DFT results

| Formula | Symmetry | Functional | Result |
|---|---|---|---|
| AlAgAu2 | Imm2 | r2SCAN meta-GGA | real part of the dielectric function at 633 nm -17; imaginary dielectric function ε_2(633 nm) 15 |
| Ca3Hf3WN8 | R-3m | r²SCAN+SOC | valence-band spin splitting 0.00 meV; linear spin-splitting coefficient for holes 0.00 eV Å; conduction-electron spin splitting 0.00 meV; CB spin-splitting coefficient α 0.00 eV Å |